Simulation summary

Compound, System, Functional, Most-elongated Cu-Cu bond distance at a strain of 0% [Å], Largest void radius at 0% strain (measured to the nearest nucleus) [Å]
fcc Cu Σ9 (221)/[1-10] symmetric tilt GB with Te substituted for Cu, "one Te atom per 0.39 nm² of boundary, pulled along its normal at 0 K with the lateral lattice held, 80-site bicrystal 5.1 Å across at its narrowest with boundaries 12 Å apart, strain counted from the clean bicrystal's length", r2SCAN, 2.45, 2.0